{"compound": "HfO2:Sc (Pca2₁, 6.25% cation-site substitution, 1.56% of O sites vacant for charge balance)", "system": "(111)-oriented film at +3% epitaxial strain, biaxial, one Hf30Sc2O63 special quasirandom structure, uniform switching in which polar layers become spacers and vice versa", "method": "HSE06 on r2SCAN+rVV10 geometries", "calculated band gap (at the transition state) [eV]": 5.43}
{"compound": "A-lanthanum(III) oxide", "system": "carbon dopant on an oxygen site (C_O), spin magnetic moments of 1 and 2 μB in charge states +1 and 0, respectively, metastable in charge state +1", "method": "r2SCAN", "remark": "one charge is never the lowest (negative U); a lower electronic state was found", "mass-weighted displacement ΔQ between the charge states (+1/0) [amu^½ Å]": 2.32, "largest displacement of an atom between the charge states (+1/0) [Å]": 0.11}
{"compound": "hydrogenated a-SiC containing 42 atom % H (Si40C44H60 supercell)", "system": "reaction Si-C + HBr → Si-Br + H-C of one molecule with one Si-C bond, one bond, 1.88 Å, low-TS site, attacked Si: 3 C, 1 Si, leaving C: 2 H, 2 Si, at 111°, 111° and 112° to the bond", "method": "PBE0-D3(BJ) on r2SCAN+rVV10 geometries", "remark": "not checked against measurements; the glass is a bond-switching model", "energy of the molecule beside the bond before it reacts (relative to the free gas and the empty glass) [eV]": -0.36}
{"compound": "diffusion of the interstitial O along the coincidence interface of Si-terminated NiSi2(111) with Ti-terminated TiN(111)", "system": "lattices matched 7:12 by surface cells, in-plane rotation 10.9°, TiN lattice strained to fit by -2.8% and -2.8%", "method": "r2SCAN", "remark": "this method missed its lab check; an idealized interface", "migration barrier (along [-101]) [eV]": 1.30, "migration barrier (along [1-21]) [eV]": 1.30, "migration barrier in the easiest direction minus the bulk's [eV]": 0.34, "migration barrier in the easiest direction minus the bulk's, plus the segregation energy [eV]": -1.67}
{"compound": "Ge(100)-(2×1), with one OH and one H on each dimer, and every OH on the same side of the row", "system": "C atom (in C8H25HfN4; bonded to 3 H and N; C-N 1.48 Å; one of 4 alike) of reacted Hf(NMe2)4 (turned into C8H26HfN4O (with H2O from the slab, on Ge and O)), coverage 0.78 per nm²", "method": "PBEsol ΔSCF on r2SCAN+rVV10 geometries", "remark": "not checked against measurements; other products may be lower", "core-level C 1s binding-energy shift (relative to C bonded to 3 H and N in gaseous Hf(NMe2)4, a mean over 8 such atoms) [eV]": -1.07}
{"compound": "SiH3SiHSiH3 on IrSi(011) (axes b < a < c), Si termination, precovered with 8.9 Cl per nm²", "system": "periodic surface cell of 1.57 square nanometres", "method": "RPBE//rev-vdW-DF2", "remark": "the same calculation in rev-vdW-DF2 missed its lab check on clean surfaces; the layer rearranges into a higher form than its reference, and a lower one may exist", "formation energy (against SiH4(g) and H2(g)) [eV]": 1.61}
{"compound": "single Co adatom on Cu(111) with 0.25 ML Ru substituted into the top layer", "method": "PBEsol", "remark": "the added element's arrangement is assumed", "distance to the nearest Cu atom (at the easiest hop's saddle) [Å]": 2.22, "height above the clean surface's outermost atom (at the easiest hop's saddle) [Å]": 1.56, "Bader charge (at the easiest hop's saddle) [e]": 0.21, "magnitude of its Hirshfeld spin moment (at the easiest hop's saddle) [μB]": 1.98}
{"compound": "In_Al near the a-Al2O3/a-InGa3Zn2O8 interface", "system": "0.0 Å into the amorphous InGa3Zn2O8 from interface 2, at a site bonded to 4 O, Fermi level at the VBM of amorphous InGa3Zn2O8, against tetragonal In and fcc Al", "method": "HSE06", "remark": "one site in one model; a hybrid's energy for a metal is a doubtful reference; not checked against measurements", "formation energy (charge +1) [eV]": 3.24, "formation energy (charge 0) [eV]": 4.29}
{"compound": "Al(C2H5)Cl2 on η2-CuAl(001), Al/Cu termination, axes chosen so that b < c < a", "method": "r2SCAN+rVV10//rev-vdW-DF2", "remark": "the same calculation in rev-vdW-DF2 missed its lab check on binding energies", "harmonic free energy of adsorption at 10 Pa (200 °C) [eV]": -0.95, "harmonic free energy of adsorption at 10 Pa (300 °C) [eV]": -0.67, "harmonic free energy of adsorption at 10 Pa (400 °C) [eV]": -0.40}
{"compound": "O vacancy with one extra N atom near the interface between (001)-oriented bixbyite In2O3 and an amorphous Al2O3 overlayer", "system": "a-Al2O3 side of interface 1, d = 5.2 Å", "method": "HISS", "remark": "one site in one model; the passivant doesn't stay bonded at the defect; includes a wider rearrangement of the stack; its depth differs with its charge; the same calculation in HSE06 missed its lab check", "transition level above valence band of bixbyite In2O3 (+5/+4) [eV]": 1.55}
{"compound": "adsorbate-free GaAs(110)", "system": "reaction PH3(g) → PH2* + H* (dissociative adsorption; PH2 goes to the Ga atom and H to the P atom) at two bonded surface atoms (bare Ga and bare P), 1.35 nm² simulation cell", "method": "rev-vdW-DF2//r2SCAN+rVV10", "remark": "r2SCAN+rVV10 missed its lab check on barriers", "activation barrier (from the adsorbed state) [eV]": 1.16, "transition-state energy (relative to the separated reactants) [eV]": 0.48, "reverse barrier [eV]": 1.24}
{"compound": "bare monoclinic ZrO2(-111)", "system": "S atom (bonded to H and C, and to Zr of the surface; donating an H bond to O) of intact adsorbed MeSH, coverage 0.75 per nm²", "method": "PBEsol ΔSCF on r2SCAN+rVV10 geometries", "remark": "its lab check passed, but had no case like this; at best metastable, as a reacted form is lower", "core-level S 2p3/2 binding energy (from the vacuum level of the adsorbate-free surface, calibrated to one measured line) [eV]": 168.56}
{"compound": "interstitial Zn near the a-HfO2/a-InGaZn4O7 interface", "system": "0.5 Å into the amorphous HfO2 from interface 2, bonded to 5 O at charge +2", "method": "HSE06", "remark": "one site in one model", "net spin moment (charge state +2) [μB]": 0.00, "length of the Zn atom's shortest bond, to O (charge state +2) [Å]": 1.968, "intrinsic atomic orbital (IAO) charge of the Zn atom (charge state +2) [e]": 1.52}
{"compound": "Pca2₁ ZrO2 with Ba on 6.25% and Ta on 12.5% of the cation sites", "system": "mechanically free, single Zr26Ta4Ba2O64 SQS, monodomain, long axis as 1, polarization as 3, sign of P taken from the fluorite reference", "method": "r2SCAN+rVV10", "remark": "not checked against measurements", "piezoelectric constant d33 [pm/V]": -2.0, "piezoelectric constant d31 [pm/V]": -5.0, "piezoelectric constant d32 [pm/V]": -4.8, "piezoelectric constant d15 [pm/V]": -4.3, "piezoelectric constant d24 [pm/V]": 7.2, "piezoelectric constant d33,f of a clamped film (along c) [pm/V]": -5.08}
{"compound": "Mo3Si", "space_group": "Pm-3n", "system": "Ar trapped at a vacancy of Si, Ar next to 12 Mo", "method": "r2SCAN", "remark": "not checked against measurements; the small cell strains the interstitial, raising its energy", "binding energy of interstitial Ar to the vacancy (positive if they attract, without zero-point energy) [eV]": 6.74, "binding energy of interstitial Ar to the vacancy (positive if they attract, with zero-point energy) [eV]": 6.79}
{"compound": "orthorhombic tritantalum pentanitride", "system": "lead dopant on a tantalum site (Pb_Ta), occupying 8f with 6 N neighbours at an average 2.09 Å", "method": "DD-RSH-CAM", "distance from the Pb atom to its nearest neighbour, N (charge +3) [Å]": 2.11, "displacement of the Pb atom from the lattice site (charge +3) [Å]": 1.77, "distance from the Pb atom to its nearest neighbour, N (charge -1) [Å]": 2.07, "displacement of the Pb atom from the lattice site (charge -1) [Å]": 0.13, "distance from the Pb atom to its nearest neighbour, N (charge -3) [Å]": 2.18, "displacement of the Pb atom from the lattice site (charge -3) [Å]": 0.26}
{"compound": "a-In–Ga–Zn–O with cation ratio In:Ga:Zn = 2:3:1", "system": "Ga atom (bonded to 5 O at 1.84 to 2.27 Å), sample 8, generated by quenching, no defect introduced", "method": "LAK on r2SCAN geometries", "remark": "such values missed their lab check; a learned potential made the glass", "quadrupole coupling C_Q of ⁷¹Ga [MHz]": 17.7}
{"compound": "the aqueous cleavage of the Cd-Se bond of Cd(OH)(H2O)2-SeH (a cluster model of CdSe) by water", "system": "3 further explicit waters, in pure water, hydrolysis", "method": "ωB97M-V/C-PCM//B3LYP-D4", "remark": "this method missed its lab check; includes the metal's uptake of water; the metal may hold too few waters", "Gibbs energy of the reactant complex relative to the separated reactants (25 °C) [kJ/mol]": -21.0, "Gibbs energy of the transition state relative to the separated reactants (Cd-Se breaks, 25 °C) [kJ/mol]": 43.9, "Gibbs energy of the product complex relative to the separated reactants (25 °C) [kJ/mol]": 37.8}
{"compound": "wurtzite AlN", "space_group": "P63mc", "system": "C on N's site next to Ga on Al's site, charge +1, spin 1, about C1 symmetry, nucleus: Ga with 3 N at 1.90 to 1.94 Å and 1 C at 2.00 Å, part of the defect, 2.0 Å from the atom with the most spin", "method": "HSE06", "quadrupole coupling eQVzz/h of ⁶⁹Ga [MHz]": -15.0, "field-gradient asymmetry η": 0.69, "net spin on the atom (in its Voronoi cell) [electrons]": 0.024, "net s spin on the atom (in its PAW sphere) [electrons]": -0.008, "net p spin on the atom (in its PAW sphere) [electrons]": 0.014, "net d spin on the atom (in its PAW sphere) [electrons]": 0.023}
{"compound": "α-cristobalite SiO2(101) with a single-silanol density of 4.9 nm⁻²", "system": "band of the O-H stretch of hydrogen-bonded OH bonded to Hf and Si (one mode per cell) at the reacting site before the step O-HfCl3* + H2 → O-HfHCl2* + HCl (earlier: HfCl4 binds at O-H and loses Cl as HCl), slab model with a cell area of 1.6 nm²", "method": "HSE06-D3(BJ)", "remark": "not checked against measurements", "infrared intensity (per cell, field normal to the surface) [km/mol]": 0.2}
{"compound": "reaction MoBr4* + SiH3* → MoBr3* + SiH3Br* on Si-terminated hexagonal MoSi2(10-11)", "method": "rev-vdW-DF2", "remark": "this method missed its lab check; the surface itself rearranges; the path's real top is probably higher; only an estimate, as no saddle converged; further bonds break past the saddle", "activation barrier from the separately adsorbed reactants [eV]": 0.78}
{"compound": "hafnium diboride", "space_group": "P6/mmm, No. 191", "system": "Mg solute, Δμi ≤ 0 and vacancy E_f ≥ 0 as the only bounds on the rich limits, no limits from other compounds", "method": "RPBE on r2SCAN geometries", "remark": "not checked against measurements; may not be converged with the cell's size; this route is in doubt", "equilibrium activation energy of diffusion as an interstitial, from its most stable site (Hf-rich) [eV]": 11.11, "equilibrium activation energy of diffusion as an interstitial, from its most stable site (B-rich) [eV]": 14.05}
{"compound": "tetragonal (P42/nmc) ZrO2 co-doped with 6.25 at.% Si and 6.25 at.% Ti (cation basis)", "system": "relaxed lattice parameters and positions (zero stress), one Zr28Si2Ti2O64 SQS, no configurational averaging", "method": "LDA", "remark": "the same calculation in r2SCAN+rVV10 missed its lab check; the monoclinic phase is strongly distorted", "energy relative to the monoclinic phase [meV per formula unit]": -15.1}
{"compound": "HfO2", "space_group": "Pca21", "system": "Al on Hf's site next to Si on Hf's site, charge 0, spin 1/2, about C1 symmetry, nucleus: O with 1 Si at 1.67 Å and 2 Hf at 2.22 to 2.33 Å, 2.67 Å from the atom with the most spin", "method": "PBEsol on HSE06 geometries", "remark": "a lower, rearranged state exists; the electron may be partly the host's own; the sign means little, as η is near 1", "quadrupole coupling eQVzz/h of ¹⁷O [MHz]": 4.12}
{"compound": "gallium aluminum phosphide (Ga3AlP4)", "space_group": "P-43m, No. 215", "system": "lanthanum dopant on an aluminum site (La_Al), ordered compound, μi set to the pure elements", "method": "r2SCAN with HSE06 band edges", "remark": "not converged with the cell's size; not checked against measurements", "formation energy with Fermi level in mid gap [eV]": 1.04, "most stable charge with Fermi level in mid gap [e]": 0.00}
{"compound": "wurtzite ZnO", "space_group": "P63mc", "system": "Li on Zn's site next to Li on Zn's site, charge -1, spin 1/2, about C1 symmetry, nucleus: O with 2 Zn at 1.98 to 1.99 Å and 1 Li at 2.04 Å, with the most spin", "method": "HSE06", "isotropic ¹⁷O hyperfine coupling a [MHz]": -46.7, "axial ¹⁷O hyperfine coupling b (A∥ = a + 2b) [MHz]": -127, "quadrupole coupling eQVzz/h of ¹⁷O [MHz]": -14.7, "field-gradient asymmetry η": 0.23, "net spin on the atom (in its Voronoi cell) [electrons]": 0.869, "net s spin on the atom (in its PAW sphere) [electrons]": 0.012}
{"compound": "a-In–Ga–Zn–O with cation ratio In:Ga:Zn = 2:1:1", "system": "O atom (bonded to 3 In and 1 Ga; 3.16 Å from the defect) at interstitial H (charge -1; as H on metal; nearest metals In at 1.8 Å, In at 1.9 Å, Zn at 2.7 Å, Zn at 3.0 Å and In at 3.2 Å)", "method": "r2SCAN", "remark": "such values missed their lab check; a learned potential made the glass; usually not the lowest form at this charge", "quadrupole coupling C_Q of ¹⁷O [MHz]": 4.09, "field-gradient asymmetry η": 0.65}
{"compound": "aqueous oxidation of the Si-Sb bond of SiF3-SbH2 (a cluster model of antimony-doped silicon) by peracetic acid", "system": "1 M etchant, +3 explicit H2O, multi-step oxidation", "method": "ωB97M-V/C-PCM//B3LYP-D4", "remark": "this method missed its lab check; the change with temperature is unreliable", "log10 of the Eyring rate per bond in s⁻¹ (80 °C, 1 mol/L of etchant)": 1.3}
{"compound": "Mo(110) with no preadsorbed species", "system": "band of the N-H stretch of NH bonded to three Mo (one mode per cell) at the reacting site after the step NH2* → NH* + H* (earlier: NH2 is adsorbed alone), slab model with a cell area of 1.1 nm²", "method": "PBEsol", "remark": "not checked against measurements; the product may have lower forms", "infrared intensity (per cell, field normal to the surface) [km/mol]": 20}
{"compound": "clean GaAs(001)-c(4×4)β surface", "system": "neutral N atom on As's site, 1.28 nm² simulation cell", "method": "RPBE//r2SCAN+rVV10", "remark": "r2SCAN+rVV10 missed its lab check", "segregation energy from the eighth atomic layer to the top atomic layer (negative if favourable) [eV]": 0.94, "segregation energy from the eighth atomic layer to the second atomic layer (a fourfold site next to two anions) (negative if favourable) [eV]": 0.38, "segregation energy from the eighth atomic layer to the second atomic layer (a threefold site next to one anion) (negative if favourable) [eV]": -0.17, "segregation energy from the eighth atomic layer to the fourth atomic layer (negative if favourable) [eV]": -0.59, "segregation energy from the eighth atomic layer to the sixth atomic layer (negative if favourable) [eV]": 0.00}
{"compound": "gas-phase ligand exchange between TaH3Br2 and BH3 to form TaH4Br and BH2Br", "method": "ωB97X-D3(BJ)", "reaction entropy at 298 K and 1 bar [J/(mol K)]": 18.3, "zero-point contribution to the reaction enthalpy [kJ/mol]": -4.7}
{"compound": "N dangling bond (two Si back-bonds) carrying added F in the interface region of Si3N4 on polar GaN", "system": "2.7 Å into amorphous Si3N4 from interface 1 (Ga face, (0001), of GaN)", "method": "HSE06", "remark": "one site in one model; the passivant doesn't stay bonded at the defect; the defect moves or rebonds away from this site; this method missed its lab check", "isotropic N-14 hyperfine coupling of the atom with the most spin (charge state -1) [MHz]": 41.7}